According to rVV10, ZrTeSe4 (C2/m) has a conduction-band effective mass of 0.11 mₑ.

According to HSE06, tetragonal CsCdAs (P4/nmm, no. 129) has a conduction-band effective mass of 0.24 mₑ.

According to mTASK, monoclinic Al₂Ga₄NP₃As₂ (Pm, no. 6) has a conduction-band effective mass of 0.13 mₑ.

According to r²SCAN, monoclinic CoVO₄ (C2/m, no. 12) (remark: doubtful) has a conduction-band effective mass of 1.45 mₑ.

At the r²SCAN level, monoclinic K₄NiPdTe₄ (C2/m, no. 12) shows a conduction-band effective mass of 0.42 mₑ.

At the HSE06 level, trigonal CaMg₂PBi (P3m1, no. 156) (remark: doubtful) shows a conduction-band effective mass of 0.16 mₑ.

According to r²SCAN, trigonal SrCa₂Te₃ (P-3m1, no. 164) has a conduction-band effective mass of 0.36 mₑ.

At the HSE06 level, orthorhombic AgIn₂SbTe₂ (Cmc2₁, no. 36) shows a conduction-band effective mass of 0.07 mₑ.

Experimentally, Si3N4 (amorphous) has an electron mass of 0.5 m_e (film, approximate value). At the TASK level, β-trisilicon tetranitride shows a conduction-band effective mass of 0.49 mₑ.

At the HSE06+D3 level, a two-dimensional structure of rhombohedral MoSSe (R3m, no. 160) (2-layer stack) shows a conduction-band effective mass of 0.44 mₑ.

According to PBEsol, zircon-type yttrium orthoarsenate has a conduction-band effective mass of 0.46 mₑ.

According to PBEsol+D3(BJ), a sheet of Li2TeI6 (R-3) (2 layers) (remark: doubtful) has a conduction-band effective mass of 0.60 mₑ.

At the r2SCAN+SOC level, half-Heusler HfRhAs (F-43m) shows a conduction-band effective mass of 0.23 mₑ.

According to LDA, monoclinic KSnFBr₂ (P2₁/m, no. 11) has a conduction-band effective mass of 0.52 mₑ.

According to OFR2, rhombohedral ordered SrPbSTe₀.₇₅Se₀.₂₅ (R3m, no. 160) has a conduction-band effective mass of 0.25 mₑ.

According to mBEEF, triclinic ordered BeAl₀.₅Ga₀.₅SiN₃ (P1, no. 1) has a conduction-band effective mass of 0.39 mₑ.